First-principles data

| Formula | Symmetry | Method | E_f [eV per atom] |
|---|---|---|---|
| tetragonal In2B2AsSb3 | P-4m2, tetragonal | PET-OMAD-S (machine-learned potential) | 0.3 |
| monoclinic TaTi2GeSi5 | C2, monoclinic | LDA | -0.6 |